formula & space group & theory & result \\
\hline
Ta2NbSi2 & P4/mbm & MS-PBEl & atomic volume 15.7 A^3/atom \\
monoclinic AlB$_{3}$SbAs$_{3}$ & Pm, #6 & B1WC & theoretical smallest valence-to-conduction band gap at the same k-point 1.323 eV \\